PET-OMAD-S (machine-learned potential) gives In substituting for Sc (site 3 of 3) in monoclinic Sc₅S₆ (C2/m) (1 in 15) a substitution energy of 4.33 eV.
DFT-PBEsol gives Zn substituting for Pd in tetragonal PtPdCu₆ (P4/mmm) (1 in 4) a substitution energy of -0.11 eV.